third intermediate in the aqueous cleavage of the Si-O bond of SiF3-OSi(OH)3 (a cluster model of SiO2) by F⁻ with NH4⁺, 3 further explicit waters, etchant at 1 mol/L, its parts already together, associative path; at this point: adduct by B3LYP-D4/C-PCM → d(Si–O) for the bond to the leaving group 1.819 angstrom
gas-phase dissociative ionization e⁻ + InMe3(C2H4) → InMe2(C2H4)⁺ + CH3 + 2 e⁻ by PBE0-D3(BJ)//ωB97X-D3(BJ) (remark: not checked against measurements) → thermodynamic threshold energy at 0 K 8.02 eV
hexagonal La2O3 (space group P-3m1), C on O's site, charge -1, spin 1/2, on the O site with 6 La at a mean 2.73 Å, about D3d symmetry, nucleus: O with 4 La at 2.35 to 2.48 Å, 4.6 Å from the atom with the most spin, mean of 6 alike by r²SCAN on HSE06 geometries → nuclear quadrupole coupling constant of ¹⁷O -0.52 MHz, ∫(ρ↑ − ρ↓) dV over the atom's Voronoi cell -0.001 electrons
InGaZnO₄ in the amorphous state, H atom (neighbours Zn at 1.64 Å (which has 3 O), In at 2.08 Å (6 O); nearest O at 2.41 and 2.65 Å) at an O vacancy holding one H (charge -1; as H on metal; the missing O was bonded to 2 In, 1 Ga and 1 Zn; nearest metals In at 1.6 Å, In at 2.0 Å, Zn at 2.2 Å, Ga at 3.3 Å and Ga at 3.4 Å) by HSE06 on r²SCAN geometries (remark: such values missed their lab check, which had only other elements; a learned potential made the glass; metals trap two of the electrons, and in HSE06 such forms are almost never as stable as charge +1) → nuclear quadrupole coupling constant C_Q of ²H 0.073 MHz, electric-field-gradient (EFG) asymmetry η 0.06
bare Ru(0001) slab, N atom (bonded to 2 C and Ti, and to Ru of the surface; one of 3 alike) of intact adsorbed Ti(NMe2)4, adsorption density 0.99 nm⁻² by r²SCAN ΔSCF on r²SCAN+rVV10 geometries (remark: its lab check passed, but had no case like this) → N 1s core-level binding energy (CLBE, Fermi-level reference, aligned to one measured peak) 398.65 eV
gas-phase dissociative ionization e⁻ + Zr(SiH3)(OMe)3 → Zr(OMe)3 + SiH3⁺ + 2 e⁻ by ωB97M-V//ωB97X-D3(BJ) (remark: not checked against measurements) → thermodynamic threshold energy at 0 K 10.66 eV
OH-terminated amorphous HfO₂ (6.7 OH nm⁻²), tetrakis(dimethylamido)hafnium adsorbed on a full inhibitor layer of ethanol (bound by EtOH + OH* → C2H5O* + H2O; 5.9 per nm²), less one molecule per cell,, in-plane cell area 1.19 nm² by optB88-vdW//r²SCAN+rVV10 (remark: not checked against measurements; one patch of a glass that a learned potential made) → adsorption energy of the intact molecule, negative when bound -1.10 eV
Sc(CH3NC(CH3)NCH2)Cp2 adsorbed on Sc/Si-terminated ScSi(010) (axes c < a < b) by rev-vdW-DF2 (remark: this method missed its lab check; the program warned about an electronic state) → E_form using solid Sc and CH₄, NH₃ and H₂ gases as references 10.38 eV